First-principles data

| formula | space group | method | formation energy [eV/atom] | lab value |
|---|---|---|---|---|
| LiBO2 | P21/c | r2SCAN meta-GGA | -2.5 | formation enthalpy = -1032.2 kJ/mol (298.15 K) |